Crystal; Space group; System; Theory; Remark; Calculated band gap [eV]
TlLiCl4; No. 12; 2D slab, layer count 3; optB86b-vdW; -; 2.31
AgLi2AsSe4; No. 121; -; DFT (r2SCAN); -; 1.09
In6Ga2TeSe7; Cm; sheet, 2 layers; rVV10; -; 0.63
Cd2HgS2Te; Imm2; -; DFT (PBEsol); doubtful: the gap is so narrow that the bands may be crossed or inverted; 0.02
BaNiO3; P63mc; -; GW (G0W0@PBEsol); -; 2.42
PdLaMgSi2 (100) surface; No. 119; 12.5 Å thin film; DFT (LDA); -; 0.00
Fe2MnF8 (110) surface; No. 121; 10.0 Å thin film; hybrid DFT (HSE06); not the ground state; 2.61
In6Cu7 (10-11) surface; No. 166; 13.3 Å thin film; hybrid DFT (HSE06); -; 0.00
SnNi2Zr2 (100) surface; No. 136; 7.0 Å thin film; DFT (r2SCAN); -; 0.00
Ir3Hf2Mg (110) surface; No. 123; 4.4 Å thin film; hybrid DFT (HSE06); -; 0.00
HfAs (001) surface; No. 63; 10.9 Å thin film; hybrid DFT (HSE06); -; 0.00
MnSe2O5 (001) surface; No. 15; 7.6 Å thin film; HISS; -; 4.62